Simulation summary

compound & space group & case & functional & calculated bandgap [eV] \\
\hline
AlB$_2$N$_3$ & Cmc2$_1$, #36 & under 12 GPa pressure & HSE06@PBE & 5.77 \\